Simulation summary

| formula | case | method | remark | result |
|---|---|---|---|---|
| pristine Cu(111) surface | reaction Cl* + AlMe2* → AlMe2Cl (ligand's removal by a reducing agent's fragment; following AlMe2Cl → AlMe2* + Cl*; the grafted Al is bonded to three Cu of the surface), 0.88 nm² cell | RPBE//r2SCAN+rVV10 | not checked against measurements; no saddle was found | energetic span of the reaction path, desorption included (largest rise from any state to a later one) 0.00 eV |
| O migration at Ru(101̄1) (toward the bulk) | the most weakly bound atom of an adsorbed layer of 15.1 O atoms/nm² (10 per cell), with the others left on the surface, from its most stable site up to 2.15 Å deep to that 2.15 to 4.3 Å deep | BEEF-vdW on rescaled rev-vdW-DF2 geometries | not checked against measurements | overall energy barrier without zero-point correction 2.16 eV |
| hydroxylated ZrO₂ (monoclinic) (1̄11), 4.5 bridging OH/nm^2 | reaction O-H* + SiH(NMe2)3 → O-SiH(NMe2)2* + HNMe2 (first ligand exchange), 1.33 nm² cell | HSE06-D3(BJ)//r2SCAN+rVV10 | r2SCAN+rVV10 missed its lab check on barriers; the path ends above the lowest product, and the step's own rise may be far lower | energetic span of the reaction path, desorption included (largest rise from any state to a later one) 0.61 eV |
| HfF₄(100) | ligand transfer F* + Al(CH3)3 → CH3* + AlF(CH3)2, which hands CH3 to a top Hf atom (originally bonded to 6 F; already with 1 CH3 in place of as many F), 1.52 nm² cell | RPBE//r2SCAN+rVV10 | r2SCAN+rVV10 missed its lab check on barriers; a higher saddle may lie on the way; a lower path may exist; a more strongly bound state lies off this path; the product has a lower form; the saddle may be that of another motion | effective barrier including desorption, defined as the largest rise from any state to a later state 1.05 eV |
| α-AlF3(01-12) with one added AlF3 unit | ligand transfer F* + Ga(NMe2)3 → NMe2* + GaF(NMe2)2, which hands NMe2 to the added Al atom (originally bonded to 5 F), 1.92 nm² cell | ωB97M-V//r2SCAN+rVV10 | r2SCAN+rVV10 missed its lab check on barriers; a higher saddle may lie on the way; the product has a lower form; the saddle may be that of another motion | effective barrier including desorption, defined as the largest rise from any state to a later state 3.02 eV |
| S migration (inward) at ZrSi₂(021) (Si termination) | axes c < a < b, 1.6 S atoms/nm², from its most stable site on the surface to that up to 2.58 Å deep | rev-vdW-DF2 | not checked against measurements | overall energy barrier without zero-point correction 4.72 eV; ΔZPE‡ -0.01 eV; kinetic prefactor (300 °C) 3.9e+12 s⁻¹ |
| clean (110) face of SnO₂ in the tetragonal rutile structure | etch step *Sn + *OH + HCl(g) → *Sn-Cl + H2O(g) (HCl turning OH into H2O; once the site has reacted with 1 HCl), 1.29 nm² cell | rev-vdW-DF2//r2SCAN+rVV10 | not checked against measurements; a better way to the gas may need less; no saddle was found; sensitive to the slab's thickness | overall reaction barrier, taken as the greatest climb from any state to a later one on the energy profile including desorption 2.01 eV |
| NH₂-terminated α-cristobalite SiO₂(101) at 4.9 NH₂ nm⁻² | etch step (*O)SiF3 + HF(g) + H2O(g) → *OH + H2O(g) + SiF4(g) (HF breaking the last Si-O back bond, with H2O as the proton's relay; once the site has reacted with 2 HF), 1.63 nm² cell | HSE06-D3(BJ)//r2SCAN+rVV10 with a ωB97M-V cluster correction | r2SCAN+rVV10 missed its lab check on barriers; a better way to the gas may need less; a higher saddle may lie on the way; a lower path may exist; a proton is already shared or passed in the adsorbed state; the saddle covers only a later part of the step; the surface is metastable, as it has a lower form | overall reaction barrier, taken as the greatest climb from any state to a later one on the energy profile including desorption 1.29 eV |
| F migration at Rh(110) (toward the bulk) | 1.6 F atoms/nm², from its most stable site up to 2.15 Å deep to that 2.15 to 4.3 Å deep | RPBE on rescaled rev-vdW-DF2 geometries | not checked against measurements; a host atom moved far off its site | overall energy barrier without zero-point correction 1.24 eV |
| β-Si₃N₄(0001) surface with 6.0 NH₂/nm² and 6.0 NH/nm² | reaction N-H* + N-SiH2Cl* → (N)2SiH2* + HCl (later ligand exchange; following N-H* + SiH2Cl2 → N-SiH2Cl* + HCl; the grafted Si is bonded to one NH of the surface), 1.50 nm² cell | rev-vdW-DF2//r2SCAN+rVV10 | r2SCAN+rVV10 missed its lab check on barriers; may be largely strain; other bonds change too; the path ends above the lowest product, and the step's own rise may be far lower | energetic span of the reaction path, desorption included (largest rise from any state to a later one) 1.82 eV |
| aminated (001) surface of monoclinic HfO₂, with 3.8 bridging NH₂ and 3.8 bridging OH per nm² | etch step *Hf + *OH + HF(g) + H2O(g) → *Hf-F + H2O(g) + H2O(g) (HF turning OH into H2O, with H2O as the proton's relay), 1.06 nm² cell | rev-vdW-DF2//r2SCAN+rVV10 | not checked against measurements; a barrierless path may exist; a higher saddle may lie on the way; other bonds change too; the path doesn't form the gaseous product; the surface is metastable, as it has a lower form | effective barrier including desorption, defined as the largest rise from any state to a later state 1.39 eV |
| hydroxylated β-Ga2O3(010), with 5.8 terminal OH and 5.8 bridging OH per nm² | reaction O-H* + Sn(OMe)4 → O-Sn(OMe)3* + MeOH (first ligand exchange), 1.37 nm² cell | RPBE//r2SCAN+rVV10 | r2SCAN+rVV10 missed its lab check on barriers; a higher saddle may lie on the way; other bonds change too; the path ends above the lowest product, and the step's own rise may be far lower | energetic span of the reaction path, desorption included (largest rise from any state to a later one) 0.79 eV |